Calculations on In4AlP5 (Cm) with GGA-PBEsol yield a cell length a of 13.58 angstrom, a cell parameter along the b axis of 4.098 angstrom, a unit cell dimension c of 10.03 angstrom, a mass per unit volume of 4.383 g/cc, an average nearest-neighbor distance of 2.472 angstrom and a β (conventional cell) of 119.5 degrees.
Calculations on Pb4MnS2Te3 (C2/m) (+1% biaxial strain in the (001) plane) with GGA-PBEsol yield a cell length a of 13.62 angstrom, a cell parameter along the b axis of 6.203 angstrom, a unit cell dimension c of 9.506 angstrom, a mass per unit volume of 7.705 g/cc, an average nearest-neighbor distance of 2.796 angstrom and a minimum first-shell coordination distance d_min of Mn of 2.557 angstrom.
Calculations on GeSiC2 (P-6m2) (at 2 GPa) with PBE+D3(BJ) yield a cell length a of 3.165 angstrom, a unit cell dimension c of 6.540 angstrom, a mass per unit volume of 3.650 g/cc, an average nearest-neighbor distance of 1.828 angstrom, a minimum first-shell coordination distance d_min of C of 1.828 angstrom and a maximum distance from C to its first-shell neighbors of 1.828 angstrom.
Calculations on GaAl3O6 (R-3) (-2% biaxial strain in the (0001) plane) with GGA-PBEsol yield a cell length a of 4.751 angstrom, a unit cell dimension c of 14.05 angstrom, a mass per unit volume of 4.476 g/cc, an average nearest-neighbor distance of 1.845 angstrom, a minimum first-shell coordination distance d_min of Al of 1.821 angstrom and a maximum distance from Al to its first-shell neighbors of 1.986 angstrom.
With r²SCAN, we obtain for YSc2AlN4 (Cm) (+1.5% biaxial strain in the (100) plane) a cell length a of 10.46 angstrom, a cell parameter along the b axis of 3.211 angstrom, a unit cell dimension c of 5.736 angstrom, a mass per unit volume of 4.564 g/cc, an average nearest-neighbor distance of 2.148 angstrom and a minimum first-shell coordination distance d_min of Al of 2.010 angstrom.
Calculations on Ir5Co3Al8 (Amm2) with LDA yield a cell length a of 2.928 angstrom, a cell parameter along the b axis of 5.841 angstrom, a unit cell dimension c of 23.23 angstrom, a mass per unit volume of 11.31 g/cc, an average nearest-neighbor distance of 2.497 angstrom and a minimum first-shell coordination distance d_min of Co of 2.435 angstrom.
With r²SCAN, we obtain for Al3As2Sb (P3m1) (-0.5% biaxial strain in the (0001) plane) a cell length a of 4.100 angstrom, a unit cell dimension c of 20.45 angstrom, a mass per unit volume of 3.933 g/cc, an average nearest-neighbor distance of 2.501 angstrom, a minimum first-shell coordination distance d_min of Sb of 2.587 angstrom and a maximum distance from Sb to its first-shell neighbors of 2.669 angstrom.
Calculations on In2AsSb (P-4m2) with LDA yield a cell length a of 4.427 angstrom, a unit cell dimension c of 12.45 angstrom, a mass per unit volume of 5.802 g/cc and an average nearest-neighbor distance of 2.691 angstrom.
With GGA-PBEsol, we obtain for Al2Cu (I4/mmm) (at 9 GPa) a cell length a of 2.698 angstrom, a unit cell dimension c of 10.94 angstrom, a mass per unit volume of 4.902 g/cc, an average nearest-neighbor distance of 2.555 angstrom, a minimum first-shell coordination distance d_min of Al of 2.555 angstrom and a maximum distance from Al to its first-shell neighbors of 2.816 angstrom. Experiment gives Al2Cu (I4/mcm) at ambient pressure a density of 4.35 g/cm³. Experiment gives Al2Cu (θ', I4/mmm) at ambient pressure a = 4.04, c = 5.8 Å (metastable precipitate in Al matrix).
Calculations on SrNi2Ga2O7 (C2/c) with PBE+U yield a cell length a of 13.85 angstrom, a cell parameter along the b axis of 9.326 angstrom, a unit cell dimension c of 5.675 angstrom and a β (conventional cell) of 107.8 degrees.
With GGA-PBE, we obtain for OsFeNi6 (C2/m) a cell length a of 8.049 angstrom, a cell parameter along the b axis of 3.554 angstrom, a unit cell dimension c of 7.118 angstrom, a mass per unit volume of 10.88 g/cc, an average nearest-neighbor distance of 2.511 angstrom and a β (conventional cell) of 116.3 degrees.
Calculations on Ge3Si3N8 (R3) (+0.75% uniaxial strain along [0001]) with GGA-PBE yield a cell length a of 9.426 angstrom, a unit cell dimension c of 5.840 angstrom, a mass per unit volume of 4.592 g/cc, an average nearest-neighbor distance of 1.776 angstrom, a minimum first-shell coordination distance d_min of Si of 1.745 angstrom and a maximum distance from Si to its first-shell neighbors of 1.799 angstrom.